Computed values

Within HSE06, CaBe2As2 [P-3m1] is found to have a calculated energy band gap of 1.29 eV. Within LDA, Li3PTe4 [I-42m] is found to have a calculated energy band gap of 0.50 eV. CuGeTe [Pmn21] (keeping the PdGeTe lattice) was studied in HSE06, where its calculated energy band gap equals 0.00 eV. Within PBEsol, Ba2Cl5 [Ibam] is found to have a calculated energy band gap of 0.00 eV. SnSi11 [P3m1] (keeping the GeSi11 lattice) was studied in HSE06, where its calculated energy band gap equals 0.00 eV. Within PBEsol, kesterite Ag2ZnSiS4 (uniaxially strained by -0.8% along [110]) is found to have a calculated energy band gap of 1.58 eV. In the lab, unstrained Ag2ZnSiS4 (monoclinic, Pc) shows a band gap of 3.28 eV (direct). orthorhombic GeS [Pnma] (+4.5% shear strain between [010] and [100]) was studied in DD-RSH-CAM, where its calculated energy band gap equals 1.69 eV. When unstrained GeS (orthorhombic, Pnma) is measured, the band gap is 1.8 eV. Within vdW-DF-cx, NaCuC2 [P4/mmm] is found to have a calculated energy band gap of 1.02 eV. Within HSE06+D3, copper(I) cyanide (CuCN) [P6mm] (keeping the AuCN lattice) is found to have a calculated energy band gap of 3.08 eV. SrLiIn4Pd2 [Immm] was studied in LDA, where its calculated energy band gap equals 0.00 eV. β-HfMo2O8 [C2/c] (+3% uniaxial strain along [100], other dimensions held) was studied in HSE06, where its calculated energy band gap equals 4.37 eV. TaVGe [Imma] was studied in r²SCAN, where its calculated energy band gap equals 0.00 eV. In5B2Sb3As4 [R3m] was studied in r²SCAN, where its calculated energy band gap equals 0.00 eV. Within TM, Ta3Co5 [Cmmm] is found to have a calculated energy band gap of 0.00 eV. Within r2SCAN+D3(BJ), H5NF2 [Imm2] is found to have a calculated energy band gap of 7.41 eV. SbAlB2P4 [Pm] was studied in HSE12s, where its calculated energy band gap equals 0.00 eV.